Compound, Symmetry, System, Functional, Remark, WF [eV]
Ir4Co5, -, "(110) film, about 11 Å thick ({100} on the underlying cubic axes)", r2SCAN, doubtful, 4.82
Al5PtCo4, #123, "(110) surface plane, 4.0 Å thick film", r2SCAN, doubtful, 4.67
In2SSeTe, Cm, "sheet, 3 layers", rev-vdW-DF2, doubtful, 5.09
In2CuNi2, #164, "(10-10) surface plane, 7.1 Å thick film", N12, -, 3.99
TiNb2Mo3, Amm2, "(010) surface, 4.6 Å film", HISS+SOC, -, 4.51
CuNiYSi2, #119, "(100) surface plane, 11.8 Å thick film", r2SCAN, -, 4.28
lanthanum antimonide (LaSb), #123, "(110) surface plane, 8.8 Å thick film", PBEsol, -, 3.51
Zn5Au, #11, "(100) surface plane, 7.7 Å thick film", optB88-vdW, -, 3.70
Co2CaSiP, #107, "(100) surface plane, 3.8 Å thick film", PBEsol, -, 4.07
CuRh5, #123, "(110) surface plane, 7.6 Å thick film", SOGGA, -, 5.08
ZrSc2N3, -, "(001) film, film thickness ~10 Å, {110}-oriented with respect to the parent cubic axes, Y in place of the outermost Sc", PBEsol, -, 2.85
Pt5MoV4, #123, "(101) surface plane, 10.6 Å thick film", PBEsol, -, 4.63
SnIrS4, #12, "sheet, layer number N = 1", HSE06+D3(BJ), -, 6.83
Co2Fe7, #164, "(10-10) surface plane, 13.7 Å thick film", optPBE-vdW, -, 4.51
In3Au4Pd2, -, "(001) film, film thickness ~8 Å, plane indexed on the ordered lattice", r2SCAN, -, 4.64
Ni2Fe, -, "(001) film, about 9 Å thick, with cobalt in place of the outermost iron", HSE06, -, 4.28